1. Mo (molybdenum) (Im-3m, No. 229), pair of substitutional titanium (replacing molybdenum) and interstitial carbon atoms, 108-site supercell, pair separation 2.19 Å, 4 common host neighbors, C coordinated by 5 Mo: r2SCAN d_min(C-Mo) 1.94 Å